{"formula": "BaY2F8", "sg": "C2/m", "xc": "r2SCAN", "smallest cell that fits 4H-SiC(0001) within 2% [Å²]": 189, "strain at the best simple match to 4H-SiC(0001) [%]": 11.8}
{"formula": "BeSnAsP", "sg": "#9", "xc": "r2SCAN", "smallest cell that fits 4H-SiC(0001) within 2% [Å²]": 205, "strain at the best simple match to 4H-SiC(0001) [%]": 11.6}
{"formula": "ZrTi2O", "sg": "#65", "xc": "r2SCAN", "smallest cell that fits 4H-SiC(0001) within 2% [Å²]": 115, "strain at the best simple match to 4H-SiC(0001) [%]": 9.2}